DFT-r2SCAN run on Sc3CuNi2 [P4/mmm] finished: formation energy from the elements = -0.42 eV per atom
DFT (LDA) run on ordered Zr0.5Ti0.5ZnCuIn [P-4m2] finished: formation energy from the elements = -0.11 eV per atom
MACE-MPA-0 (machine-learned potential) run on ordered Ta0.75Nb0.25NO [P1] finished: formation energy from the elements = -1.98 eV per atom
DFT-r2SCAN run on Nb4V2C3 [P-3m1] finished: formation energy from the elements = -0.56 eV per atom
DFT-r2SCAN run on TiAg2SeTe2 [Cmc2_1] finished: formation energy from the elements = -0.46 eV per atom
MACE-MPA-0 (machine-learned potential) run on SnRuBa2O6 [P4/mmm] finished: formation energy from the elements = -2.08 eV per atom
r²SCAN+SOC run on NbC [Cmcm] finished: formation energy from the elements = -0.33 eV per atom; vs measured: NbC (cubic, Fm-3m): formation enthalpy -33.6 kcal/mol
LAK run on Al2InBSb4 [R3m] (remark: doubtful: it includes the strain energy of another functional's geometry) finished: formation energy from the elements = 0.07 eV per atom
MS2 run on MgPbS2 [R-3m] (remark: doubtful: it includes the strain energy of another functional's geometry) finished: formation energy from the elements = -1.01 eV per atom
r²SCAN+D4 run on Ba2OBrI [C2/m] finished: formation energy from the elements = -2.69 eV per atom
DFT-HSE06 run on Al6N2PAs3 [P3m1] (remark: doubtful: it includes the strain energy of another functional's geometry) finished: formation energy from the elements = -0.57 eV per atom
DFT (LDA) run on Ti2N2O [I4/mmm] (remark: doubtful: it includes the strain energy of another functional's geometry) finished: formation energy from the elements = -2.22 eV per atom
DFT-r2SCAN run on HfBa2Se4 [I4/mmm] finished: formation energy from the elements = -2.04 eV per atom
DFT-r2SCAN run on BaTa2F6 [P-31m] finished: formation energy from the elements = -2.91 eV per atom
DFT-r2SCAN run on CuGeAsTe [R3m] finished: formation energy from the elements = -0.06 eV per atom
revTPSS run on Ti5Fe [P4/mmm] (remark: doubtful: it includes the strain energy of another functional's geometry) finished: formation energy from the elements = -0.10 eV per atom
PET-MAD-S 1.6 (machine-learned potential) run on BiLi2CsBr6 [R-3] finished: formation energy from the elements = -1.58 eV per atom
WC run on La4As [Pm-3m] finished: formation energy from the elements = -0.31 eV per atom
DFT-r2SCAN run on VWTaC3 [R3] finished: formation energy from the elements = -0.21 eV per atom
DFT-HSE06 run on Zr3Ga [P63/mmc] finished: formation energy from the elements = -0.33 eV per atom
optPBE-vdW run on ordered NaHgTe0.5Se0.5 [C2/m] finished: formation energy from the elements = -0.53 eV per atom
DFT-r2SCAN run on La2OSeF2 [R-3m] finished: formation energy from the elements = -3.76 eV per atom
DFT-PBEsol run on Ga2NbZrSb2 [P4mm] finished: formation energy from the elements = -0.40 eV per atom
DFT-PBEsol run on Sn2TiSr2BaO9 [P3m1] finished: formation energy from the elements = -2.61 eV per atom
rev-vdW-DF2 run on AlAuS2 [R-3m] finished: formation energy from the elements = -0.83 eV per atom
DFT-HSE06 run on PdNi3 [I4/mmm] finished: formation energy from the elements = -0.14 eV per atom
BLYP run on ordered LaGaTe0.5Se1.5 [Pm] (remark: doubtful: it includes the strain energy of another functional's geometry) finished: formation energy from the elements = -1.33 eV per atom
vdW-DF2 run on H2InI5 [P1] finished: formation energy from the elements = -0.44 eV per atom
DFT-PBEsol run on OsSi2 [Fm-3m] finished: formation energy from the elements = -0.16 eV per atom; vs measured: OsSi2 (Cmce): formation enthalpy -114.7 kJ/mol
PET-OMat-S (machine-learned potential) run on Fe5MnP [P4/mmm] finished: formation energy from the elements = -0.08 eV per atom
MACE-MPA-0+D3(BJ) (machine-learned potential) run on ZrTiTe4Br4 [C2] finished: formation energy from the elements = -1.00 eV per atom
DFT-PBEsol run on InBN2 [P-4m2] finished: formation energy from the elements = -0.12 eV per atom